Computed values

amorphous SiO2/largely crystalline HfO2 with an oxide layer of 75% Eu and 25% U was studied in r2SCAN with HSE06's opening (remark: a learned potential made the glass; 4f levels left out), where its computed band gap E$_g$ of the slab equals 2.906 eV.

Within r2SCAN with HSE06's opening, an a-SiO$_2$/largely crystalline HfO$_2$ stack with a dipole layer of 75% La/25% Al oxide (remark: a learned potential made the glass) is found to have a computed band gap E$_g$ of the slab of 4.961 eV.

Within r2SCAN with HSE06's opening, the amorphous-SiO$_2$/mostly crystalline HfO$_2$ interface with an oxide layer of Hg at a dose of 3.6×10¹⁴ cations per cm² (remark: a learned potential made the glass; this method failed its lab check) is found to have a computed band gap E$_g$ of the slab of 3.200 eV.

amorphous SiO2/largely crystalline HfO2 with an oxide layer of Y, at 3.6×10¹⁴ cations/cm² was studied in r2SCAN with HSE06's opening (remark: a learned potential made the glass; this method failed its lab check), where its computed band gap E$_g$ of the slab equals 5.003 eV.

Within r2SCAN with HSE06's opening, amorphous SiO2/largely crystalline HfO2 with an oxide layer of 50% Ge and 50% Ti (remark: a learned potential made the glass) is found to have a computed band gap E$_g$ of the slab of 4.227 eV.

Within r2SCAN with HSE06's opening, an a-SiO$_2$/largely crystalline HfO$_2$ stack with a dipole layer of 75% B/25% Li oxide (remark: a learned potential made the glass) is found to have a computed band gap E$_g$ of the slab of 4.872 eV.

a-SiO$_2$/largely crystalline HfO$_2$ with a layer of (Ta,Zr)O$_x$, Ta:Zr = 50:50, at 10.9×10¹⁴ cations/cm² was studied in r2SCAN with HSE06's opening (remark: a learned potential made the glass; this method failed its lab check), where its computed band gap E$_g$ of the slab equals 4.857 eV.

Within r2SCAN with HSE06's opening, an a-SiO$_2$/largely crystalline HfO$_2$ stack with a dipole layer of 50% Ag/50% Tl oxide (remark: a learned potential made the glass) is found to have a computed band gap E$_g$ of the slab of 3.441 eV.

an a-SiO$_2$/largely crystalline HfO$_2$ stack with a dipole layer of 75% Sr/25% Ca oxide was studied in r2SCAN with HSE06's opening (remark: a learned potential made the glass), where its computed band gap E$_g$ of the slab equals 4.699 eV.

Within r2SCAN with HSE06's opening, a-SiO$_2$/predominantly crystalline HfO$_2$ with an oxide dipole layer of Te (remark: a learned potential made the glass) is found to have a computed band gap E$_g$ of the slab of 3.828 eV.

Within r2SCAN with HSE06's opening, an a-SiO$_2$/largely crystalline HfO$_2$ stack with a dipole layer of 75% B/25% Tm oxide (remark: a learned potential made the glass; 4f levels left out) is found to have a computed band gap E$_g$ of the slab of 5.014 eV.

Within r2SCAN with HSE06's opening, amorphous SiO2/largely crystalline HfO2 with an oxide layer of 50% Ba and 50% Th (remark: a learned potential made the glass) is found to have a computed band gap E$_g$ of the slab of 4.877 eV.